DFT results

Mo5Ag intermetallic (C2/m, no. 12), neutral Ag-on-Mo antisite (Ag_{Mo}) (site 3 of 3), supercell of 36 atoms / r²SCAN / density of electronic states g(E) within roughly 0.4 eV on either side of the Fermi level: 0.621 states/eV per atom